DFT results

At the r²SCAN with HSE06 band edges level, ZnO(0001) with a MoIr3 overlayer (remark: this method failed its lab check) shows an electron barrier of 0.94 eV and a hole barrier of 1.55 eV.
According to r²SCAN+rVV10, a P-4m2 InGaSb2(112) [zincblende (110)]/I-42d ZnSnSb2(110) stack, coincidence cell 2 (remark: not checked against measurements) has a valence offset (film less substrate) of 0.00 eV and a conduction offset (film less substrate) of -0.20 eV.